Computed values

La3Ti4O12 (Amm2), neutral La vacancy (site 1 of 3), pure-element reservoirs, 38-atom supercell by r²SCAN => E_form 7.71 eV
Zr2ZnGa3 (R-3m), neutral Zr vacancy, 24-atom cell, from the pure elements by GGA-PBEsol => E_form 2.43 eV